SnGa₂Sc (P4/mmm) by r2SCAN => minimum Ga–Sn interatomic distance 3.00 Å, minimum Sc–Ga interatomic distance 3.00 Å
PuC₁₀O₂N₂H₁₀Cl₄ (P1̄) by r2SCAN+rVV10 => rigidity modulus 5.9 GPa, elastic modulus 16.2 GPa, Poisson's ratio σ 0.36, D_calc 2.65 g/cc, bulk modulus (K) 16.6 GPa, elastic anisotropy (universal index) 7.3
Ag₄NaBr₆ (Amm2) by r2SCAN+rVV10 => absorption cross section per unit volume of a small sphere in water from 400 to 700 nm 0.88 μm²/μm³, absorption cross section per unit volume of a small sphere in water from 700 to 1350 nm 19 μm²/μm³
CePt4B (P6/mmm) by r2SCAN => magnetic moment per atom 0.2 Bohr magnetons per atom
WUO₅ (P222₁) by r2SCAN+U shifted to the HSE06 gap => index of refraction for a-polarized light (589 nm) 2.44, RI at 589 nm (along b) 1.91, real part of the refractive index for E ∥ c at 589 nm 2.28
BeZr (Cmcm) by r2SCAN => Zr 4d PDOS per atom integrated over occupied states 2.9, barycentre of the filled part of the Zr 4d band referenced to the Fermi energy -1.41 eV
C₃H₉Br₃P₂ (P2₁/c) by HSE06 => calculated Eg^dir 3.49 eV, calculated fundamental gap including spin–orbit effects 3.43 eV
C₁₃H₁₀BrNO₂ (P1̄) by HSE06 => calculated Eg^dir 3.07 eV, calculated fundamental gap including spin–orbit effects 3.04 eV
Sn₂V₃Nb₃ (Pmm2) by r2SCAN => total spin magnetic moment with spin-orbit coupling 0.08 μB per formula unit
Hf6CrSn2 (P-62m) by r2SCAN => Fermi-level DOS including spin-orbit effects 0.65 per eV per atom
InMg₁₆La₂ (R3m) by r2SCAN => average QTAIM atomic volume of La 30.5 Å^3, average QTAIM atomic volume of Mg 14.9 Å^3, average QTAIM atomic volume of In 46.6 Å^3
V6MnGe (Pm-3) by r2SCAN => bulk elastic modulus 166 GPa
K₂VF₅·H₂O (C2/c) by r2SCAN+U => H 1s PDOS per atom integrated over occupied states 0.3, centroid of the occupied H 1s PDOS (E_VBM = 0) -9.12 eV, F 2p PDOS per atom integrated over occupied states 5.7, centroid of the occupied F 2p PDOS (E_VBM = 0) -4.53 eV
Al₃IrLa₃Si₂ (P6̄2m) by r2SCAN => La 5d PDOS per atom integrated over occupied states 2.3, barycentre of the filled part of the La 5d band referenced to the Fermi energy -2.58 eV, La 4f PDOS per atom integrated over occupied states 0.2, barycentre of the filled part of the La 4f band referenced to the Fermi energy -1.93 eV, Ir 5d PDOS per atom integrated over occupied states 8.0, barycentre of the filled part of the Ir 5d band referenced to the Fermi energy -2.89 eV
CsRbF3 (Cm) by r2SCAN => mean atomic volume 22 Å3/atom
InPt₄Ca (F4̄3m) by r2SCAN => rigidity modulus 51.9 GPa, elastic modulus 140 GPa, Poisson's ratio σ 0.35, D_calc 14.2 g/cc, bulk modulus (K) 158 GPa, elastic anisotropy (universal index) 0.31
La3SnO6 (R-3) by r2SCAN => electron DOS mass mde 8.0 m_0, 300 K effective density of conduction-band states NC 5.7e+20 cm⁻³, gap to the next-higher conduction band 0.24 eV, mh 11 m_0, effective hole mass for density of states calculations 11 m_0, valence-band effective DOS at room temperature 8.6e+20 cm⁻³
RuP4 (C2/c) by r2SCAN shifted to the HSE06 gap => RI at 589 nm (along b) 4.46, refractive index at 589 nm in a direction 6° from the a axis 4.58, 589 nm index of refraction with vibration direction nearly normal to (001) 4.94
Hf2IrPd (C2/m) by r2SCAN => elastic stiffness constant C46 -36.0 GPa
InAg₂GeS₄ (I4̄) by r2SCAN => unscreened free-carrier plasma energy ħω_p 1.86 eV, minimum Drude plasma frequency over polarization directions 1.43 eV, lowest volume plasmon energy Ep 0.70 eV, interband absorption onset energy 1.21 eV, width of the transparent window on the high-energy side of the plasmon 0.51 eV, solar-weighted absorptance of an optically thick sample 77 %
NbPd5Cu2 (I4/mmm) by r2SCAN => λ_dip (reflectance) 600 nm, reflectivity at the dip 60 %
3R-lithium titanium disulfide (R3̄m) by r2SCAN => density of states at the Fermi level 0.24 per eV per atom
K2Mg(NH2)4 (P21/c) by r2SCAN => electron DOS mass mde 0.47 m_0, 300 K effective density of conduction-band states NC 8e+18 cm⁻³, gap to the next-higher conduction band 0.88 eV, mh 9.8 m_0, effective hole mass for density of states calculations 13 m_0, valence-band effective DOS at room temperature 1.2e+21 cm⁻³
SnAu₂La₂ (Immm), 119Sn Mössbauer spectroscopy by r2SCAN => Sn IS vs. CaSnO₃ or SnO₂ 1.86 mm/s, Sn quadrupole splitting 1.23 mm/s, Vzz(Sn) -14.8 ×10²¹ V/m², electric field gradient asymmetry η at the tin nucleus 0.00